- cubic LiPd₂Sn (space group Fm3̄m): HSE06 (remark: not checked against measurements; the lattice has imaginary phonons at 295 K in one or more functionals) total Fermi surface area, summed over both spins 36.8 Å⁻², Fermi velocity averaged over the Fermi surface 11.4 ×10⁵ m/s, density of states at the Fermi level 0.316 states/(eV atom)
- hydroxylated m-ZrO₂(1̄11) with 4.5 bridging OH/nm², reaction O-H* + MoOF4 → O-MoOF3* + HF, 1.33 nm² surface unit cell, gas-phase pressure of 10 Pa: transition-state theory on HSE06-D3(BJ)//r2SCAN+rVV10 (remark: r2SCAN+rVV10 missed its lab check on sticking probabilities; a lower path may exist; includes a rearrangement of the surface; other bonds change too) log10(r_net / s⁻¹) per site at 150 °C, competing reactions neglected 3.9, log10(r_net / s⁻¹) per site at 250 °C, competing reactions neglected 4.2, log10(r_net / s⁻¹) per site at 350 °C, competing reactions neglected 4.2, log10(r_net / s⁻¹) per site at 450 °C, competing reactions neglected 4.2
- an isolated pair of neutral Ru and Os atoms, lowest electronic state found, relative to the separate atoms: scalar-relativistic PBE0 (remark: not checked against measurements; lacks spin-orbit coupling, which matters here) interaction potential at an internuclear distance of 1.8 Å -0.895 eV, interaction potential at an internuclear distance of 2 Å -2.220 eV
- β-Si3N4 (space group P63/m), Ge on Si's site, charge -2, Ge relaxed off the site, like an interstitial beside a vacancy, no free-carrier scattering, 1e20 defects/cm³: PBEsol (partly with r2SCAN force constants) + T-matrix and Boltzmann transport (remark: the same calculation in r2SCAN missed its lab check on dopants that give free carriers; the defect's scattering is probably a little low; may not be converged in the phonon mesh; this method makes the pure crystal's conductivity far too high) κL (⊥ c, 300 K) 52.2 W/(m·K), lattice thermal conductivity along the c axis at room temperature 91.5 W/(m·K)
- H elimination from adsorbed cyclo[CH₂CH₂CH₂CH₂CH₂] to adsorbed cyclo[CH₂CH₂CH₂CH₂CH] plus adsorbed H on the Si-terminated NbSi₂(101̄2) surface: r2SCAN+rVV10//rev-vdW-DF2 (remark: not checked against measurements) reaction energy E_rxn, non-interacting separate adsorbates -0.56 eV
- hydroxylated m-HfO₂(1̄11) with 2.3 terminal and 2.3 bridging OH groups per nm², band of the O-H stretch of weakly hydrogen-bonded OH bonded to Hf (the lower in wavenumber of 2 such; one mode per cell) at the reacting site after the step O-H* + HfI4 → O-HfI3* + HI, 1.3 nm² per periodic cell: rev-vdW-DF2 (remark: not checked against measurements; the product may have lower forms) surface-normal component of the infrared intensity per cell 28 km/mol
- gas-phase BCl₂(OSiH₃) fragmentation yielding BCl₂ and SiH₃O: PBE0-D3(BJ)//ωB97X-D3(BJ) (remark: not checked against measurements) 0 K bond dissociation energy 6.19 eV
- SiClF₂ on Ni-terminated δ-Ni₂Si(100), axes b < a < c: rev-vdW-DF2 nearest surface Ni distance from adsorbate Si 2.20 Å, nearest surface Ni distance from adsorbate Cl 2.28 Å, intramolecular F–Si bond length of the adsorbed species 1.61 Å, intramolecular Si–Cl bond length of the adsorbed species 2.23 Å